DFT results

With PBEsol, we obtain for adsorbed atomic N on the (111) surface of iridium (Fm-3m, no. 225) (fcc-site N* at the step with 2 Ir(terrace) and 1 Ir(step foot) as bonded neighbors, 1 N* per 8.1 Å of close-packed B step (triangular microfacet), unreconstructed vicinal (332), 12.5 Å terraces) (remark: not checked against measurements; on a coarse k-mesh; may be a saddle) an energy relative to the most stable step site of 1.04 eV.
With PBEsol, we obtain for adsorbed atomic Br on the (111) surface of copper (Fm-3m, no. 225) (unreconstructed, B step (close-packed, triangular microfacet), vicinal (332), terrace width 11.7 Å, 1 Br per 7.6 Å of step, Br at the step bonded to 1 step-edge and 1 terrace Cu) (remark: not checked against measurements; on a coarse k-mesh; may be a saddle) an energy relative to the most stable step site of 0.31 eV.
With PBEsol, we obtain for adsorbed atomic S on the (0001) surface of ruthenium (P63/mmc, no. 194) (unreconstructed vicinal (01-19) surface with alternating A and B steps, mean terrace width 10.5 Å, S in an hcp site at the close-packed B step (triangular microfacet), bound to 1 step-edge and 2 terrace Ru atoms, one S per 8.1 Å of step length) (remark: not checked against measurements; on a coarse k-mesh; may be a saddle) an energy relative to the most stable step site of 0.26 eV.